Calculated properties

r²SCAN run on Al2 Co2 Si1 (#164) finished: unit cell dimension a = 3.862 Å, lattice constant c = 4.904 Å